[r2SCAN] orthorhombic cadmium titanium oxide CdTiO3 in Pmc21, no. 26, vanadium incorporated on the Ti sublattice, 1 in 8: M_tot per cell = 1 μB, maximum spin magnetic moment on a single atom = 0.785 μB
[GAM] LaCrS3 in Pnma, (001) surface, 19.4 Å film: magnetic moment = 0.60 Bohr magnetons per atom